Simulation summary

isolated He⁰–Xe⁰ atom pair, energies in the center-of-mass system, collision at zero impact parameter, lowest state found | scalar-relativistic CCSD(T) (remark: the same calculation in r2SCAN missed its lab check on noble gases' repulsion below 80 eV) | distance of closest approach (at 1000 eV): 0.2928 Å | distance of closest approach (at 3000 eV): 0.1684 Å